Simulation summary

## bare β-Si3N4(0001), intact adsorbed HCOOH, coverage 0.67 per nm²
r2SCAN on r2SCAN+rVV10 geometries results
remark: the surface is metastable, as it has a lower form; at best metastable, as a reacted form is lower
ΔE$_{vac}$ relative to the adsorbate-free surface: 0.04 eV

## sublimation Ga2(C7H16NO2)2(Me)4(s) → Ga2(C7H16NO2)2(Me)4(g) (C7H16NO2 has SMILES COCCNCC(C)(C)[O-]), molecular solid, P$\bar{1}$, 2 f.u. per primitive cell, assumed isostructural with the aluminum analogue
r2SCAN+rVV10//rev-vdW-DF2 results
remark: the same calculation in rev-vdW-DF2 missed its lab check on differences between like compounds
sublimation energy excluding zero-point and thermal contributions: 155.2 kJ/mol
ΔH$_{sub}$(298 K) estimated as ΔE$_{static}$ − 2RT: 150.3 kJ/mol

## reaction of HF with Si(OH)$_{2}$F–OSiH$_{3}$ (model compound for SiO$_{2}$) that cleaves the Si–O linkage in aqueous solution, microsolvated with 1 extra explicit H₂O, c(etchant) = 1 mol L⁻¹, associative mechanism, an alternative to the lowest path found
ωB97M-V/SMD//B3LYP-D4 results
remark: this method missed its lab check; a structure keeps a stray imaginary mode
Δ‡G at 25 °C (greatest increase from the reactants or any preceding local minimum): 58.4 kJ/mol

## clean (110) surface of GaAs, C atom (bonded to O and Co; one of 2 alike) of intact adsorbed CoCp(CO)2, adsorbed at an areal density of 0.74/nm²
r2SCAN on r2SCAN+rVV10 geometries results
remark: less sure, as electrons probably drifted into a level that the hole pulls down
final-state Bader charge of C, including the core-hole charge: 0.37 e
increase in the adsorbate's Bader electron population with the core hole (an overestimate of the charge transfer): 0.41

## Ti$_{2}$CN (I4$_{1}$/amd, #141), O interstitial, O on the N site with the host atom pushed off it, p(H$_{2}$O) = p(H$_{2}$) = 1 bar, assuming no compound formation
r2SCAN+rVV10 on rescaled r2SCAN geometries results
remark: not checked against measurements; the lowest interstitial has a host atom off its site, which may take a high barrier to reach; in the undisturbed crystal it would dissolve less, bind to vacancies much more strongly and perhaps move faster
base-10 logarithm of the solid solubility of oxygen at 100 °C in atoms per matrix atom: -41.7
base-10 logarithm of the solid solubility of oxygen at 400 °C in atoms per matrix atom: -23.9
base-10 logarithm of the solid solubility of oxygen at 800 °C in atoms per matrix atom: -15.4

## amorphous In-Zn oxide (In:Zn = 2:1), O atom (bonded to 3 In and 1 Zn; 2.93 Å from the defect) at interstitial H (charge -1; as H on metal; nearest metals Zn at 1.9 Å, In at 2.0 Å, Zn at 2.1 Å, Zn at 2.8 Å and In at 3.3 Å)
r²SCAN results
remark: such values missed their lab check; a learned potential made the glass; usually not the lowest form at this charge
¹⁷O quadrupole coupling constant (C_Q): -2.16 MHz
EFG asymmetry parameter η: 0.76

## Ca/O co-substituted B1-AlN (Ca on 2.08% of cation sites, O on 2.08% of anion sites), 0 GPa, Al$_{47}$CaN$_{47}$O quasirandom supercell, single configuration
r2SCAN+rVV10 results
remark: the same calculation in HSE06 missed its lab check
theoretical bandgap energy (counting any defect levels): 5.28 eV

## diamond-cubic Ge (Fd-3m), Hg on Ge's site, in its lowest form at each charge
HSE06 results
remark: the spin is unsure
ε(0/-1) − E$_{VBM}$ at ΔV/V = -1.5% (hydrostatic): 0.124 eV
ε(0/-1) − E$_{VBM}$ at ΔV/V = +1.5% (hydrostatic): 0.119 eV
(0/-1) transition level above the valence band maximum under -2% biaxial (001) in-plane strain, for the lowest-energy orientation: 0.095 eV
(0/-1) charge transition level above the VBM at -1% strain under uniaxial stress along [110], most favorable defect orientation: 0.035 eV
(0/-1) charge transition level above the VBM at +1% strain under uniaxial stress along [110], most favorable defect orientation: 0.103 eV

## rutile SnO2 (P42/mnm), Sb on Sn's site next to a vacancy of Sn, charge -2, spin 1/2, about C1 symmetry, nucleus: Sn with 6 O at 1.93 to 2.12 Å, 2.09 Å from the atom with the most spin
PBEsol on HSE06 geometries results
remark: not fully relaxed
spin density integrated over the atom's Voronoi cell: -0.006 electrons

## (10$\bar{1}$0) surface of GaN with one NH$_{2}$ bonded to each outermost gallium atom and one H to each outermost nitrogen atom, etch step *Ga + *NH + HF(g) + HF(g) → *Ga-F + *NH-H + HF(g) (HF splitting its H-F bond over Ga and NH, with a second HF as the proton's relay), 0.99 nm² surface cell
r2SCAN+rVV10 results
remark: other bonds change too; the saddle covers only a later part of the step; the saddle may be that of another motion
Ga-F distance at the transition state (a bond that the reaction forms): 3.99 Å
F-H distance at the transition state (a bond that the reaction forms): 1.41 Å
N-H distance at the transition state (a bond that the reaction forms): 1.03 Å
F-H bond length at the saddle point, shorter of two broken bonds: 0.98 Å
F-H bond length at the saddle point, longer of two broken bonds: 1.79 Å

## baddeleyite-type HfO$_{2}$, substitutional Lu on the Hf site, charge +1, spin 1, about C1 symmetry, nucleus: Hf with 7 O at 2.05 to 2.19 Å, 3.84 Å from the atom with the most spin
r2SCAN on HSE06 geometries results
remark: a lower, rearranged state exists
spin density integrated over the atom's Voronoi cell: -0.018 electrons

## gas-phase ligand exchange Al(CH3)2Cl + Si(CH3)3(N(CH3)2) → Al(N(CH3)2)(CH3)2 + SiCl(CH3)3
transition-state theory with Eckart tunneling on PBE0-D3(BJ)//ωB97X-D3(BJ) results
remark: not checked against measurements
log₁₀[k$_{∞}$(100 °C)/(cm³ molec⁻¹ s⁻¹)]: -22.0
log₁₀[k$_{∞}$(200 °C)/(cm³ molec⁻¹ s⁻¹)]: -20.9
log₁₀[k$_{∞}$(300 °C)/(cm³ molec⁻¹ s⁻¹)]: -20.2
log₁₀[k$_{∞}$(400 °C)/(cm³ molec⁻¹ s⁻¹)]: -19.6

## silicon vacancy near the interface of silicon pseudomorphic to Si$_{0.75}$Ge$_{0.25}$(001), Δz = 7.4 Å into Si from interface 1, site with coordination 4 (all Si)
HSE06 results
remark: one site in one model
net spin magnetic moment in charge state -2: 0.00 μ_B
d(Si–Si), shortest across the vacancy in the -2 charge state: 2.64 Å

## amorphous InGaZnO_x (In/Ga/Zn molar ratio 10/1/1), O atom (neighbours Ga at 1.90 Å (which has 4 O), Zn at 2.03 Å (5 O), In at 2.20 Å (3 O), In at 2.29 Å (5 O); 4.51 Å from the defect) at an O vacancy holding one H (charge 0; as H on metal; the missing O was bonded to 3 In and 1 Ga; nearest metals Ga at 1.8 Å, In at 2.3 Å, In at 2.5 Å, In at 2.8 Å and In at 3.5 Å)
r²SCAN results
remark: a learned potential made the glass; it may ionize in a larger cell; this form is never the stable one in HSE06
s-orbital spin population in the atom's PAW sphere: 0.005 electrons
p-electron spin moment of the atom within its PAW sphere: 0.052 electrons

## Mo (Im$\bar{3}$m, #229), (100) cleavage through a layer of substitutional P on Mo sites, Γ_P = 2.52 nm⁻² (1 per 4 primitive 2D cells), cell charge q = 0, cleavage between atomic planes spaced by 1.58 Å, pre-cleavage state with P in the host
r²SCAN results
remark: r2SCAN probably overstates the clean faces' magnetism
q$_{Bader}$(P): -1.00 e
nearest P–Mo separation: 2.717 Å
sheet-normal dilatation: -0.04 Å

## titanium silicide (TiSi$_{2}$) (Cmcm, #63), substitutional Au on the Ti site, rich limits from the elemental reference phases or the onset of spontaneous vacancy formation, neglecting secondary compound phases
RPBE on r2SCAN geometries results
remark: not checked against measurements
dissolution energy of Au from bulk Au (Ti-rich): 3.95 eV
dissolution energy of Au from bulk Au (Si-rich): 2.57 eV